Calculated properties

CaAgAs [#187] | HSE06 | electronic DOS in a window of about ±0.2 eV centered on the Fermi energy: 0.114 states/eV per atom
TiMo$_{5}$Ge$_{2}$ [#115], at 12 GPa | WC | electronic DOS in a window of about ±0.2 eV centered on the Fermi energy: 0.449 states/eV per atom
PdAu$_{2}$ [#12], uniaxially strained by -1.2% along [010] | TM | electronic DOS in a window of about ±0.2 eV centered on the Fermi energy: 0.361 states/eV per atom
VAg$_{6}$In [#123] | r2SCAN+SOC (remark: not the ground state) | electronic DOS in a window of about ±0.2 eV centered on the Fermi energy: 0.399 states/eV per atom | maximum local spin moment: 2.716 Bohr magnetons | maximum absolute local orbital moment: 0.030 Bohr magnetons
θ-TaN [P-6m2] | PBEsol | electronic DOS in a window of about ±0.2 eV centered on the Fermi energy: 0.035 states/eV per atom
InAu$_{2}$Sb [#123] | WC | electronic DOS in a window of about ±0.2 eV centered on the Fermi energy: 0.405 states/eV per atom | Fermi velocity averaged over the Fermi surface: 10.50 10⁵ m/s
cubic Laves phase ZrCr$_{2}$ | PBEsol | electronic DOS in a window of about ±0.2 eV centered on the Fermi energy: 0.670 states/eV per atom | VRH shear modulus G: 54.77 GPa | modulus of elasticity (Hill average): 150.2 GPa | elastic constant C$_{11}$: 264.5 GPa | elastic constant C$_{12}$: 159.2 GPa | elastic constant C$_{44}$: 56.23 GPa
Hf$_{3}$Pt$_{2}$NiAl$_{3}$ [#189], uniaxially strained by +0.8% along [0001] | MS-PBEl | electronic DOS in a window of about ±0.2 eV centered on the Fermi energy: 0.323 states/eV per atom | E(ε) − E(0): 0.414 meV per atom | tension-positive uniaxial stress: 0.687 GPa